DFT results

[HISS] AlFeB₂O₆ (R-3, no. 148) (remark: not the ground state): net magnetic moment = 0.5 μB per atom
[PBEsol] Li₃ScAs₂ (P-3m1, no. 164): formation energy = -0.9 eV per atom
[PBEsol] SrCaNCl (R3m, no. 160): elastic constant C33 = 103.2 GPa, elastic constant C44 = 32.21 GPa, Poisson's ratio (Hill average) = 0.245, longitudinal speed of sound in a polycrystal = 5.418 km/s, transverse speed of sound in a polycrystal = 3.149 km/s, elastic Debye temperature = 380.5 K
[r²SCAN] CaAl₂O₄ (P2₁/m, no. 11), -1.2% [100] uniaxial strain (remark: without LO-TO splitting): highest zone-center phonon frequency = 752 cm⁻¹
[PET-MAD-S 1.6+D3(BJ) (machine-learned potential)] Fr₂Cu₂TiTe₄ (C222, no. 21): shear modulus (Hill average) = 17.33 GPa, Young's modulus (Hill average) = 42.86 GPa, Poisson's ratio (Hill average) = 0.237, longitudinal speed of sound in a polycrystal = 2.820 km/s, transverse speed of sound in a polycrystal = 1.656 km/s, elastic Debye temperature = 170.3 K
[PBEsol] W8NbMo (P-1), -4.5% biaxial strain in the (001) plane: theoretical band gap = 0.0 eV
[r²SCAN] PtCo2 (Cmcm): lowest optical phonon at the zone centre (negative if imaginary) = 86.62 cm⁻¹
[HSE06] NbPt (Pmma), +1.6% uniaxial strain along [001]: density of states within about 0.2 eV of the Fermi level = 0.632 states/eV per atom, mean Fermi velocity = 4.909 10⁵ m/s, energy relative to the unstrained cell = 4.155 meV/atom, uniaxial stress, positive in tension = 4.885 GPa
[r²SCAN] Ti₃Ni₂Ga (P4/mmm, no. 123): density of states within about 0.2 eV of the Fermi level = 0.997 states/eV per atom, Drude plasma energy (mean over directions) = 4.005 eV, Drude plasma energy (in the basal plane) = 4.287 eV, Drude plasma energy (along c) = 3.368 eV, resistivity times mean free path, ρλ (mean over directions) = 9.701 10⁻¹⁶ Ω m², resistivity times mean free path, ρλ (in the basal plane) = 8.277 10⁻¹⁶ Ω m²
[HSE03] CdHg2S3 (I-4m2): theoretical smallest direct gap = 0.780 eV
[PET-MAD-S 1.6 (machine-learned potential)] Cs2AgTaSe4 (Fddd), -1% uniaxial strain along [010]: volume = 36 Å³ per atom
[SCAN+rVV10] TiPt₂Se₅Te (Cm, no. 8): theoretical band gap = 0.4 eV